Al2Rh5Mn (P4/mmm, tetragonal) was studied in DFT (r2SCAN), where its density equals 9.49 g/cm³, its energy above competing phases equals 111 meV/atom, its cohesive energy equals 5.32 eV/atom and its states at Fermi level equals 0.81 per eV per atom. HoTe2 (Pnnm, orthorhombic) was studied in DFT (r2SCAN), where its density equals 6.67 g/cm³ and its energy above competing phases equals 53 meV/atom. Al24OsRe23Si24 (Amm2, orthorhombic) was studied in DFT (r2SCAN), where its density equals 9.93 g/cm³, its energy above competing phases equals 22 meV/atom, its cohesive energy equals 5.78 eV/atom and its states at Fermi level equals 0.11 per eV per atom. MoNi3 (Pmmn) was studied in DFT (r2SCAN), where its density equals 9.79 g/cm³, its energy above competing phases equals -15 meV/atom, its cohesive energy equals 4.95 eV/atom and its states at Fermi level equals 0.75 per eV per atom. Na2Co5O10 (P-1) was studied in r2SCAN+U+rVV10, where its density equals 4.48 g/cm³ and its energy above competing phases equals 28 meV/atom. vulcanite (copper monotelluride) was studied in vdW-DF-cx, where its density equals 7.24 g/cm³, its energy above competing phases equals -3 meV/atom and its states at Fermi level equals 0.37 per eV per atom. Measurements on CuTe (Pmmn) find a density of 7.09 g/cm³ (orthorhombic, 298 K). Within DFT (r2SCAN), Cu4NbSi2 (P4_2/mnm, tetragonal) is found to have a density of 7.47 g/cm³, an energy above competing phases of 53 meV/atom, a cohesive energy of 4.70 eV/atom and a states at Fermi level of 0.30 per eV per atom. Within DFT (r2SCAN), platinum(II) sulfide (P4_2/m, tetragonal) is found to have a density of 10.96 g/cm³, an energy above competing phases of 36 meV/atom and a cohesive energy of 4.83 eV/atom. In experiments on PtS (P42/mmc), the density is 10.1 g/cm³ and the cohesive energy is 4.83 eV per atom. Within r2SCAN+U, LuWO5 (C2/c) is found to have a density of 5.78 g/cm³ and an energy above competing phases of 234 meV/atom. Within DFT (r2SCAN), Au5V2Ti4C5 (P6_3/mmc, hexagonal) is found to have a density of 10.99 g/cm³, an energy above competing phases of 39 meV/atom, a cohesive energy of 5.79 eV/atom and a states at Fermi level of 0.35 per eV per atom. RaNi2B2 (Cmcm) was studied in DFT (r2SCAN), where its density equals 7.21 g/cm³, its energy above competing phases equals -13 meV/atom, its cohesive energy equals 4.92 eV/atom and its states at Fermi level equals 0.50 per eV per atom. Al8Ni7Sr (P4/mmm, tetragonal) was studied in DFT (r2SCAN), where its density equals 5.24 g/cm³, its energy above competing phases equals 89 meV/atom, its cohesive energy equals 4.47 eV/atom and its states at Fermi level equals 0.46 per eV per atom. PdIn (P6/mmm) was studied in DFT (r2SCAN), where its density equals 9.04 g/cm³, its energy above competing phases equals 20 meV/atom, its cohesive energy equals 3.80 eV/atom and its states at Fermi level equals 0.40 per eV per atom. Within DFT (r2SCAN), NiPd (Fd-3m) is found to have a density of 10.64 g/cm³, an energy above competing phases of 33 meV/atom, a cohesive energy of 4.34 eV/atom and a states at Fermi level of 1.00 per eV per atom. Within DFT (r2SCAN), Co4Fe3Cr (R-3m, rhombohedral) is found to have a density of 8.22 g/cm³, an energy above competing phases of 65 meV/atom, a cohesive energy of 4.65 eV/atom and a states at Fermi level of 0.23 per eV per atom. Within r2SCAN+rVV10, SrCa3Se2S2 (I4/mmm) is found to have a density of 3.50 g/cm³, an energy above competing phases of 34 meV/atom and a cohesive energy of 4.91 eV/atom. Within DFT (r2SCAN), rocksalt-derived NbMg2N3 (C2/m, monoclinic) is found to have a density of 4.88 g/cm³, an energy above competing phases of 17 meV/atom and a cohesive energy of 5.26 eV/atom. LuSmO2I2 (P4mm, tetragonal) was studied in DFT (r2SCAN), where its density equals 6.85 g/cm³ and its energy above competing phases equals 15 meV/atom. Ir12Th4Cs5Si8B4 (Cmmm, orthorhombic) was studied in r2SCAN+rVV10, where its density equals 7.97 g/cm³, its energy above competing phases equals 60 meV/atom, its cohesive energy equals 6.33 eV/atom and its states at Fermi level equals 0.37 per eV per atom. ordered Mg0.2Cd0.8S (I-4, tetragonal) was studied in r2SCAN+rVV10, where its density equals 4.31 g/cm³, its energy above competing phases equals 13 meV/atom and its cohesive energy equals 3.20 eV/atom. Mo4Ba5SbO8F21 (P1, triclinic) was studied in DFT (r2SCAN), where its density equals 4.87 g/cm³, its energy above competing phases equals 12 meV/atom and its cohesive energy equals 5.11 eV/atom. layered MnLi2O3 (C2/m, monoclinic) was studied in r2SCAN+U, where its density equals 3.93 g/cm³ and its energy above competing phases equals -82 meV/atom. Experiment gives MnLi2O3 (C2/m) a density of 3.9 g/cm³ (monoclinic). PtCu (P63/mmc) was studied in revTPSS, where its density equals 16.05 g/cm³ and its states at Fermi level equals 0.41 per eV per atom. In experiments on PtCu (hongshiite, R-3m), the density is 15.75 g/cm³. Within DFT (r2SCAN), Ga2Ni3Ge (P-6m2, hexagonal) is found to have a density of 7.77 g/cm³, an energy above competing phases of -13 meV/atom, a cohesive energy of 4.29 eV/atom and a states at Fermi level of 0.50 per eV per atom.